Computed values

formula	space group	case	lab value	theory	remark	calculated bandgap [eV]
Ag2Si2Yb	Fmmm, #69	-	-	r²SCAN-L	4f levels left out	0.00
BaCaBiF	P4/nmm	-	-	r²SCAN+D3(BJ)	-	1.31
GeInS3	C2/m, #12	biaxial ε∥ = -1%, (001) plane	-	HISS	-	1.97
CsKTe	R-3m, #166	-	-	HISS	-	2.96
GeO4Ti	Pmmm, #47	-	-	CAM-B3LYP	-	6.27
Ti2Nb	I4/mmm	-	Ti2Nb (phase not stated): band gap 0 eV (a metal, no gap)	HSE03+SOC	-	0.00
AgInMgSi	Cm, #8	-	-	DFT-HSE06	-	0.00
Al3GaGe2Rb4Si2	Imm2, #44	-	-	evGW@r²SCAN	-	0.44